Calculated properties

With GGA-PBEsol, we obtain for the (110) surface of intermetallic Ir2CuZn (P4mm) (7.7 Å thick film) a vacuum work function of 5.11 eV.
With HSE, we obtain for the (010) surface of BaAs3 (P21/c) (15.7 Å film) a vacuum work function of 4.01 eV.
With TASK, we obtain for the (100) surface of LaCoBN (P4/nmm) (12.9 Å thick film) a vacuum work function of 2.38 eV.
With HISS, we obtain for an ultrathin sheet of tungsten tin sulfide (WSnS4) (Pmmn) (1L nanosheet) a vacuum work function of 6.35 eV.
Calculations on the (110) surface of intermetallic Ti3WNi2 (P4/mmm) (8.7 Å thick film) with HSE yield a vacuum work function of 4.38 eV.
Calculations on the (11-20) surface of strontium platinum arsenide (SrPtAs) (P-6m2) (10.6 Å thick film) with GGA-PBEsol yield a vacuum work function of 3.77 eV.
With r²SCAN, we obtain for the (100) surface of intermetallic Ag2Al (C2/m) (14.8 Å thick film) a vacuum work function of 4.17 eV.
With r²SCAN, we obtain for an ultrathin sheet of Co2Te2ClBr (Pmm2) (2-layer-thick film) (remark: doubtful) a vacuum work function of 6.37 eV.
Calculations on the (001) surface of intermetallic FePt2 (I4/mmm) (22.6 Å thick film) with MS-B86bl yield a vacuum work function of 5.08 eV.
Calculations on the (110) surface of titanium vanadium carbide (TiVC) (I-42d) (9.7 Å thick film) with r²SCAN (remark: doubtful: the cells may be in different spin or electronic states, so their differences needn't come from the stated change) yield a vacuum work function of 3.05 eV.
With HSE12s, we obtain for the (110) surface of intermetallic Zr4CoAg (P4/mmm) (4.5 Å thick film) (remark: doubtful) a vacuum work function of 3.75 eV.
Calculations on the (11-20) surface of intermetallic CoPdNi2 (R3m) (6.4 Å thick film) with GGA-PBEsol yield a vacuum work function of 4.65 eV.
With r²SCAN, we obtain for the (010) surface of intermetallic Mg2Ir3Zn3 (Amm2) (5.9 Å thick film) a vacuum work function of 4.70 eV.
Calculations on the (001) surface of titanium zinc antimonide (Ti8ZnSb2) (C2/m) (12.7 Å thick film) with DFT-LDA yield a vacuum work function of 3.83 eV.
With r²SCAN, we obtain for the (010) surface of intermetallic Rh4NiZn (C2/m) (7.9 Å thick film) a vacuum work function of 4.23 eV.
Calculations on the (110) surface of calcium silver germanide (CaAgGe2) (Pnma) (9.2 Å thick film) with DFT-LDA yield a vacuum work function of 4.02 eV.
With r²SCAN, we obtain for a slab cut parallel to the (0001) plane of intermetallic Sc4Co2Au (≈14-Å-thick layer with the outermost Sc substituted by Zr, indices in the ordered crystal's lattice basis) a vacuum work function of 2.73 eV.
With DFT-LDA, we obtain for V_Ti⁰ in a sheet of Ti2CF2 (calculated in a cell of 45 atoms) (remark: doubtful) a vacuum work function of 5.86 eV.
Calculations on a (100) film of Pt2Pd3Zn2 (about 13 Å thick (on the ordered crystal's own axes), with Cu for the outermost Pd) with vdW-DF-cx yield a vacuum work function of 4.40 eV.
Calculations on the (110) surface of half-Heusler TiNiSb (8.3 Å thick film) with r²SCAN yield a vacuum work function of 4.45 eV.
With r2SCAN+SOC, we obtain for the (110) surface of NaCl-type NpTe (8.6 Å thick film) a vacuum work function of 3.22 eV.
With r²SCAN, we obtain for the (11-20) surface of barium silver fluoride (BaAgF6) (R-3m) (3.8 Å thick film) a vacuum work function of 7.67 eV.
With DFT-LDA, we obtain for the (110) surface of intermetallic Sc2CoGa (Fm-3m) (9.0 Å thick film) (remark: not the ground state) a vacuum work function of 3.73 eV.
With r²SCAN, we obtain for the (110) surface of thorium nickel silicide (ThNiSi) (I41md) (10.0 Å thick film) a vacuum work function of 3.49 eV.
With GGA-PBEsol, we obtain for the (110) surface of intermetallic TiRhCoSn (F-43m) (4.4 Å thick film) (remark: not the ground state) a vacuum work function of 4.18 eV.
Calculations on the (001) surface of WNiSi (Pnma) (3.5 Å film) with GGA-PBEsol yield a vacuum work function of 4.33 eV.
With r2SCAN+rVV10, we obtain for the (001) surface of Ti5C4O (Immm) (22.8 Å thick film) a vacuum work function of 3.54 eV.
With optPBE-vdW, we obtain for the (110) surface of Mn5FeCo4 (P4/mmm) (7.9 Å film) a vacuum work function of 4.89 eV.
Calculations on a sheet of Nb3Se2 (I4/mmm) (1 layer) with r²SCAN yield a vacuum work function of 4.00 eV.
Calculations on a slab cut parallel to the (11-20) plane of intermetallic TiCoAl2 (≈8-Å-thick layer with the outermost Al substituted by Cu, indices in the ordered crystal's lattice basis) with r²SCAN (remark: doubtful: the run may have ended in a false, metastable or unconverged electronic or spin state) yield a vacuum work function of 3.74 eV.
With r2SCAN+rVV10, we obtain for the (110) surface of intermetallic VMnRuCo (F-43m) (6.2 Å thick film) (remark: doubtful) a vacuum work function of 4.84 eV.
Calculations on a slab cut parallel to the (100) plane of magnesium tin phosphide (MgSnP) (≈9-Å-thick layer with the outermost Mg substituted by Cd, indices in the ordered crystal's lattice basis) with HSE (remark: doubtful: this k-mesh is coarse for a metal) yield a vacuum work function of 3.78 eV.